| formula | system | theory | remark | result |
|---|---|---|---|---|
| clean Si(100)-p(2×2) asymmetric-dimer surface after addition of 10.2 Cl/nm² | one impact of a neutral 15 eV Ar atom, along the normal, straight-in line passing 1.55 Å from Cl (z = −0.7 Å) and 1.81 Å from Cl (z = −1.9 Å), z from the top, slab at 0 K, when the projectile feels its largest force | r2SCAN molecular dynamics | the total energy wasn't well conserved; one trajectory, not a mean | kinetic energy of the projectile 10.14 eV |
| amorphous oxide with a metal composition of In:Ga:Zn = 5:1:6 | Ga atom (with a share of the trapped electrons; neighbours O at 1.87, 1.93 and 2.10 Å; H at 1.82 Å; nearest metal In at 2.77 Å; 1.59 Å from the defect) at an O vacancy holding one H (charge -1; as H on metal; the missing O was bonded to 2 In and 1 Ga; nearest metals Ga at 1.6 Å, In at 1.7 Å, In at 2.4 Å, Zn at 3.3 Å and Zn at 3.7 Å) | HSE06 on r2SCAN geometries | such values missed their lab check; a learned potential made the glass; it may ionize in a larger cell; metals trap two of the electrons, and in HSE06 such forms are almost never as stable as charge +1 | quadrupole coupling C_Q of ⁷¹Ga -11.7 MHz; field-gradient asymmetry η 0.57 |
| amorphous InGaZnO4 of low density (4.75 g/cm³) | In atom (bonded to 5 O; 2.74 Å from the defect) at an O vacancy (charge 0; the missing O was bonded to 2 In and 1 Ga; nearest metals In at 1.5 Å, Ga at 1.7 Å, Zn at 2.5 Å, In at 2.7 Å and Ga at 3.0 Å) | r2SCAN | not checked against measurements; a learned potential made the glass; includes a lasting rearrangement of the glass; with the core hole its sign may differ | initial-state In 1s binding-energy shift (relative to its element's mean in the defect-free film) 0.01 eV; initial-state In 1s binding-energy shift (relative to the same atom without the defect) 0.21 eV |
| free-standing (100) slab of cubic (Fm-3m) HfO₂ with 6 cation layers | adsorbate density 1 H₂O/25 Å² on each face | r2SCAN+rVV10 | not checked against measurements | energy of the crystal that it was cut from relative to the bulk monoclinic (P21/c) phase 203.1 meV per cation |